{"formula": "TaMnTe4", "sg": "P-3m1", "xc": "r²SCAN+rVV10", "states at Fermi level with spin-orbit coupling [per eV per atom]": 0.47}
{"formula": "C16H18Se2", "sg": "P-1", "xc": "r²SCAN+rVV10", "mean electron effective mass [electron masses]": 1.40}
{"formula": "Chevrel-phase Mo6CeSe8", "xc": "HSE06", "theoretical band gap [eV]": 0.00}
{"formula": "Tl3O4", "sg": "Fd-3m", "xc": "r2SCAN", "states at the Fermi level per eV per atom of its element (Tl 6s)": 0.21, "states at the Fermi level per eV per atom of its element (Tl 6p)": 0.060, "states at the Fermi level per eV per atom of its element (O 2p)": 0.19}